According to HSE06, an iron atom occupying a silicon lattice site in β-Si3N4 (charge +1, spin 5/2, about Cs symmetry, nucleus: N with 2 Si at 1.76 Å and 1 Fe at 2.00 Å, 2.0 Å from the atom with the most spin) (remark: a state with opposed spins is lower; not HSE06's ground state) has a smallest-magnitude principal value of the ¹⁴N hyperfine tensor of 3.08 MHz, an intermediate-magnitude principal value of the ¹⁴N hyperfine tensor of 7.49 MHz, a largest-magnitude principal value of the ¹⁴N hyperfine tensor of 24.0 MHz and a core contribution to A_iso(¹⁴N) of -8.04 MHz. At the PBEsol level, Be-alloyed rock-salt MgO containing 1 Be in place of Mg per 16 formula units ((111) film at +2% biaxial strain, space group Cm) (remark: not checked against measurements) shows a lowest optical phonon frequency at q = 0 (32-atom cell, no non-analytic correction) of 183 cm-1 and a max. optical phonon freq. at Γ (32-atom cell, no NAC) of 721 cm-1.